Calculated properties

* Zn3MgS2Se2 (P3m1, no. 156): PBE+D3(BJ) electron effective mass 0.16 m_e
* Li2CaGeO4 (I-42m): r2SCAN+rVV10 hole mass (harmonic mean over directions) 2.101 m_e
* LiKH2S2 (P-4m2, no. 115), pressurized to 4 GPa: PET-OMAD-S (machine-learned potential) lowest optical phonon at the zone centre (negative if imaginary) -416.3 cm⁻¹
* VGe3 (Pm-3n, no. 223): DFT (PBEsol) lattice constant a 5.009 Å, density 7.106 g/cm³, mean distance to the nearest neighbour 2.578 Å
* IrCoSr3O6 (C2/c, no. 15): PBE+U formation energy -2.33 eV/atom
* ordered W0.6Mo0.4 (C2/m, no. 12), +1.6% isotropic strain within the (001) plane: DFT (PBEsol) density of states within about 0.2 eV of the Fermi level 0.533 states/eV per atom, energy relative to the unstrained cell 13.13 meV/atom, mean in-plane stress, positive in tension 8.258 GPa
* SiCO4 (C2), at 2.5 GPa: SevenNet-l3i5 (machine-learned potential) volume 12.9 Å³/atom
* ZnMgSi2As4 (I-4, no. 82), -1.2% uniaxial deformation along [110]: r2SCAN meta-GGA volume 22.3 Å³/atom